Computed values

crystal & system & method & remark & average length of the stretching bonds [Å] \\
\hline
hydroxylated α-Al2O3(0001) with a bridging OH density of 15.3 nm⁻² & band of the C-H stretch of CH2 bonded to two C (the higher in wavenumber of 2 such; one mode per cell) at the reacting site after the step Ru(chd)(CO)3 → Ru(chd)(CO)2* + CO (chd = 1,3-cyclohexadiene), lateral cell size 1.4 nm² & rev-vdW-DF2 & the product may have lower forms & 1.103 \\